Crystal  Symmetry  Case  Method  Remark  Result
MnFe₅Ga₄  P4/mmm  +2.25% shear, axes [100] and [001]  OFR2  -  density of states within about 0.2 eV of the Fermi level 1.076 states/eV per atom; spin polarisation near the Fermi level -33.06 %; largest spin moment on one atom 2.352 μB
BaTa₇O₉  P4/mmm  -  PBEsol  -  lowest optical phonon at the zone centre (negative if imaginary) 71.81 cm⁻¹
Zn₃PbHg₂S₆  P1  -  PBEsol  doubtful  static dielectric constant 13
UMn2Ge2  I4/mmm  +2.4% biaxial strain in the (001) plane  r2SCAN  doubtful  energy relative to the unstrained cell 9.748 meV/atom; mean in-plane stress, positive in tension 3.418 GPa